First-principles data

According to HSE, Sr$_{3}$W$_{2}$O$_{9}$ (space group R-3c) has a theoretical smallest direct band-gap energy E$_{g}$,dir of 5.01 eV.
According to r2SCANh, Sc$_{2}$TiO$_{5}$ (space group Cmc2$_{1}$) has a theoretical smallest direct band-gap energy E$_{g}$,dir of 4.72 eV, a crystallographic density D$_{x}$ of 3.65 g/cm3 and a ΔE vs. competing phases of -5 meV/atom.
At the HSE level, monoclinic yttrium oxyhydroxide shows a theoretical smallest direct band-gap energy E$_{g}$,dir of 5.85 eV.
At the HSE06+D3 level, hafnium triselenide (HfSe$_{3}$) (space group P2$_{1}$/m) shows a theoretical smallest direct band-gap energy E$_{g}$,dir of 1.04 eV, a crystallographic density D$_{x}$ of 7.75 g/cm3 and a ΔE vs. competing phases of -58 meV/atom.
According to r2SCAN+U, iron(II) titanate (FeTiO$_{3}$) (space group Cc) has a theoretical smallest direct band-gap energy E$_{g}$,dir of 1.77 eV.
According to HSE, Sc$_{3}$NS$_{3}$ (space group Pnma) has a theoretical smallest direct band-gap energy E$_{g}$,dir of 2.13 eV, a crystallographic density D$_{x}$ of 3.29 g/cm3 and a ΔE vs. competing phases of 85 meV/atom.
According to HSE06+D3, tetragonal AgBe₂AlTe₄ (space group No. 121) has a theoretical smallest direct band-gap energy E$_{g}$,dir of 2.60 eV, a crystallographic density D$_{x}$ of 5.50 g/cm3 and a ΔE vs. competing phases of 47 meV/atom.
According to HSE, BiScS3 (space group R3c) has a theoretical smallest direct band-gap energy E$_{g}$,dir of 2.45 eV.
Measurements on Mg3(PO4)2 (P21/c) find a density of 2.74 g/cm³ (farringtonite, measured specific gravity). At the HSE level, farringtonite magnesium phosphate shows a theoretical smallest direct band-gap energy E$_{g}$,dir of 7.12 eV, a crystallographic density D$_{x}$ of 2.73 g/cm3 and a ΔE vs. competing phases of -69 meV/atom.
According to HSE, AgMgGaSe$_{3}$ (space group Cm) has a theoretical smallest direct band-gap energy E$_{g}$,dir of 1.36 eV and a theoretical E$_{g}$^SOC of 1.29 eV.
According to HSE, calcium orthotellurate (Ca$_{3}$TeO$_{6}$) (space group R-3) has a theoretical smallest direct band-gap energy E$_{g}$,dir of 5.26 eV and a theoretical E$_{g}$^SOC of 4.96 eV.
Experimentally, Sm2Ti2O7 (Fd-3m) has a band gap of 3.5 eV. At the HSE level, pyrochlore samarium dititanate (remark: 4f levels left out) shows a theoretical smallest direct band-gap energy E$_{g}$,dir of 4.53 eV.
At the HSE level, Ag2BeSnSe4 (space group I-42m) shows a theoretical smallest direct band-gap energy E$_{g}$,dir of 0.73 eV.
At the HSE level, Cs$_{2}$Cd$_{2}$S$_{3}$ (space group C2/m) shows a theoretical smallest direct band-gap energy E$_{g}$,dir of 2.46 eV.
According to r2SCANh, BeHgGe$_{2}$As$_{4}$ (space group I-4) has a theoretical smallest direct band-gap energy E$_{g}$,dir of 0.95 eV, a theoretical E$_{g}$^SOC of 0.82 eV, a crystallographic density D$_{x}$ of 6.11 g/cm3 and a ΔE vs. competing phases of 52 meV/atom.
According to r²SCAN, smithsonite (zinc carbonate) (space group R-3c) has a theoretical smallest direct band-gap energy E$_{g}$,dir of 5.34 eV.
Measurements on Ca2Si (Pnma) find a band gap of 0.9 eV (298 K). At the HSE level, orthorhombic dicalcium silicide (space group Pnma) shows a theoretical smallest direct band-gap energy E$_{g}$,dir of 0.68 eV.
Measurements on Li2PdO2 (Immm) find a density of 4.85 g/cm³ (Li2CuO2 type, single crystal, X-ray density, single-crystal X-ray diffraction). At the HSE level, Li$_{2}$PdO$_{2}$ (space group Immm) shows a theoretical smallest direct band-gap energy E$_{g}$,dir of 3.79 eV, a crystallographic density D$_{x}$ of 4.93 g/cm3 and a ΔE vs. competing phases of -96 meV/atom.
According to HSE, Dy$_{2}$HfS$_{5}$ (space group Pnma) (remark: 4f levels left out) has a theoretical smallest direct band-gap energy E$_{g}$,dir of 2.00 eV.
According to HSE, Ba4Ge2Te5Se3 (space group P1) has a theoretical smallest direct band-gap energy E$_{g}$,dir of 1.45 eV and a theoretical E$_{g}$^SOC of 1.30 eV.
Experimentally, Sc2Si2O7 (C2/m) has a density of 3.3 g/cm³ (thortveitite). At the PBE0 level, thortveitite-type scandium disilicate shows a theoretical smallest direct band-gap energy E$_{g}$,dir of 7.35 eV, a crystallographic density D$_{x}$ of 3.39 g/cm3 and a ΔE vs. competing phases of -27 meV/atom.
In experiments on Bi2O3 (β, tetragonal, P-421c), the band gap is 2.58 eV. At the HSE level, HP-Bi2O3 (space group P31c) shows a theoretical smallest direct band-gap energy E$_{g}$,dir of 2.58 eV.
According to HSE, Sr$_{4}$SiAs$_{4}$ (space group P-43n) has a theoretical smallest direct band-gap energy E$_{g}$,dir of 1.73 eV and a theoretical E$_{g}$^SOC of 1.63 eV.
Experiment gives GeSe2 (P21/c) a band gap of 2.5 eV (crystalline). Experiment gives GeSe2 (amorphous) an optical gap of 2.2 eV (optical absorption). Experiment gives GeSe2 (layered, α-GeS2 type, P21/c) a density of 4.39 g/cm³. At the HSE06+D3 level, germanium diselenide (GeSe$_{2}$) (space group Fdd2) shows a theoretical smallest direct band-gap energy E$_{g}$,dir of 2.52 eV, a theoretical E$_{g}$^SOC of 2.40 eV, a crystallographic density D$_{x}$ of 4.58 g/cm3 and a ΔE vs. competing phases of 20 meV/atom.